Formula & Space group & System & Method & Defect formation enthalpy ΔH$_{f}$ [eV] \\
\hline
antiperovskite Li3OBr & Pm-3m & neutral O vacancy, 40-atom cell, from the pure elements & DFT-PBEsol & 6.5 \\
orthorhombic WMoN$_{2}$ & #25 & neutral vacancy on the N sublattice ($\mathrm{V_{N}}$) (next to 2 Mo and 4 W), 32-atom supercell, elemental reference states & DFT (LDA) & 0.8 \\
orthorhombic HInO$_{2}$ & #31 & neutral vacancy on the O sublattice ($\mathrm{V_{O}}$) (site 2 of 2), 32-atom supercell, elemental reference states & DFT (r2SCAN) & 4.5 \\
L12 Pt$_{3}$Cd & - & neutral C interstitial defect ($\mathrm{C_{i}}$), 32-atom supercell, Pt-rich conditions & PET-OMat-S (machine-learned potential) & 0.6 \\